MnP-type molybdenum monoarsenide (Pnma)
functional: AM05
density of states within about 0.2 eV of the Fermi level: 0.600 states/eV per atom

CuFeBr2I2 (P1)
functional: DFT (PBEsol)
elastic Debye temperature: 122.1 K

ordered Mo0.5W0.5 (P4/nmm)
functional: TM
density of states within about 0.2 eV of the Fermi level: 0.525 states/eV per atom
mean Fermi velocity: 5.146 10⁵ m/s

VFe2Pt2 (C2/m), -1% uniaxial strain along [010]
functional: r2SCAN meta-GGA
remark: doubtful
net moment: 0.91 μB/atom

In6N4PAs (P3m1), +1% biaxial strain in the (0001) plane
functional: DFT (PBEsol)
volume: 19.0 Å³/atom

Ag6TiY2 (P6/mmm)
functional: MACE-MPA-0 (machine-learned potential)
energy of formation: -0.11 eV/atom

C52H46O4 (P-1)
functional: HSE06+D3
calculated smallest direct gap: 2.672 eV

TaSnTiS6 (P3m1), +0.5% [11-20] uniaxial strain
functional: HSE06+D3(BJ)
volume: 19.3 Å³/atom

mercuric iodide (C2/m), same cell size and shape as CdI2
functional: MS0
calculated smallest direct gap: 1.371 eV
lab value: unstrained HgI2 (red tetragonal, P42/nmc): band gap 2.1 eV (300 K)

Ti2SnPtS8 (P3m1), -2.4% biaxial strain in the (0001) plane
functional: rev-vdW-DF2
energy relative to the unstrained cell: 12.86 meV/atom
mean in-plane stress, positive in tension: -4.366 GPa

Mg2SiGeP2As2 (P1), P1 ordered phase, 58% dissimilar pairs
functional: optB86b-vdW
calculated band gap: 1.28 eV

MgNb2O5 (Cmcm)
functional: DFT (PBEsol)
energy of formation: -2.61 eV/atom